Simulation summary

Compound & Symmetry & Case & Method & Remark & Result \\
\hline
Ti3Pd4 & R-3 & neutral Pd vacancy (14-fold site), 28-atom cell, Ti-rich & DFT-r2SCAN & - & formation energy 0.64 eV \\
SrAu2Sn2 & P21/m & (100) surface, 9.5 Å film & rev-vdW-DF2 & doubtful: it includes the strain energy of another functional's geometry & surface energy 0.73 J/m2 \\
AuSb₂F₁₂ & P1̄ & neutral F vacancy (site 3 of 6), 30-atom supercell, elemental reference states & DFT-r2SCAN & doubtful: it includes the strain energy of another functional's geometry & formation energy 2.66 eV \\
Pb3Sn3SeTe5 & P2/m & Bi substituting for Pb (next to 6 Te), 1 in 6 & LAK & - & computed gap between filled and empty levels 0.000 eV \\